r2SCAN predicts that Y5PS5 [C2/m] has a Bader volume averaged over Y sites of 14.9 Å^3, a Bader volume averaged over P sites of 30.0 Å^3 and a Bader volume averaged over S sites of 30.4 Å^3.
r2SCAN+rVV10 predicts that ordered KI₀.₂Br₀.₈ [I4/mmm, No. 139] has a Bader volume averaged over K sites of 22.2 Å^3, a Bader volume averaged over I sites of 57.2 Å^3 and a Bader volume averaged over Br sites of 49.5 Å^3.
r2SCAN predicts that Sc₂RhAl [Fm3̄m, No. 225] has a Bader volume averaged over Sc sites of 11.1 Å^3, a Bader volume averaged over Rh sites of 27.9 Å^3 and a Bader volume averaged over Al sites of 21.8 Å^3.
r2SCAN gives Li₃Ca₂PaSe₆ [C2/m, No. 12] a Bader volume averaged over Li sites of 4.2 Å^3, a Bader volume averaged over Ca sites of 13.6 Å^3, a Bader volume averaged over Pa sites of 19.7 Å^3 and a Bader volume averaged over Se sites of 37.6 Å^3.
r2SCAN predicts that LaAu₄Sn₆ [I4̄2m, No. 121] has a Bader volume averaged over La sites of 24.1 Å^3, a Bader volume averaged over Au sites of 27.0 Å^3 and a Bader volume averaged over Sn sites of 25.2 Å^3.
r2SCAN predicts that Mg₄Au₃Sn [R3̄m, No. 166] has a Bader volume averaged over Mg sites of 6.0 Å^3, a Bader volume averaged over Au sites of 31.3 Å^3 and a Bader volume averaged over Sn sites of 32.2 Å^3.
r2SCAN predicts that LaOs₂Al₂B [P4/mmm, No. 123] has a Bader volume averaged over La sites of 21.5 Å^3, a Bader volume averaged over Os sites of 24.4 Å^3, a Bader volume averaged over Al sites of 11.2 Å^3 and a Bader volume averaged over B sites of 8.5 Å^3.
r2SCAN gives LaNi6Ga6 [Immm] a Bader volume averaged over La sites of 19.0 Å^3, a Bader volume averaged over Ni sites of 12.8 Å^3 and a Bader volume averaged over Ga sites of 14.1 Å^3.